Simulation summary

| crystal | space group | system | theory | result |
|---|---|---|---|---|
| titanium(III) nitride | P6̄m2, No. 187 | keeping the MoN lattice | DFT-HSE06 | DOS within ~0.2 eV of EF 0.106 states/eV per atom; degree of spin polarisation around EF -22.77 %; largest atomic spin magnetic moment 0.664 μ_B |
| MgIr2Al3 | P4/mmm | - | DFT (LDA) | DOS within ~0.2 eV of EF 0.296 states/eV per atom |